DFT results

| crystal | space group | system | method | remark | result |
|---|---|---|---|---|---|
| MgLaAg2Cu2 | #164 | on the lattice of MgLaAg2Zn2 | r2SCAN | - | frequency of the lowest Γ-point optical mode (negative values denote imaginary frequencies) 58.45 cm^-1 |
| MnFe7 | Fm-3m | - | PBEsol | doubtful | ΔE_f 0.00 eV/atom |
| ZrZnSb2 | Amm2 | - | LDA | - | N(E) within ~0.2 eV of E_F 0.600 states/eV per atom |
| CdHg2In3Sb3S3 | Cm | - | PBEsol | without LO-TO splitting | highest Γ-point phonon frequency 282 cm^-1 |
| Hf3ZrSe8 | #164 | at 4 GPa | optB86b-vdW | - | computed bandgap energy 0.00 eV |
| Si2Ge3C | Imm2 | +1% biaxial strain in the (001) plane | MACE-MPA-0 (machine-learned potential) | - | strain energy per atom 0.969 meV/atom; mean in-plane normal stress in the tension-positive convention 0.869 GPa |
| Zn4Mg2Se4TeS | Cm | - | PBEsol | doubtful | hole effective mass (harmonic mean over directions) 0.423 mₑ |
| In2GaAlN2P2 | Amm2 | - | r2SCAN | - | average volume per atom 17.5 Å^3/atom |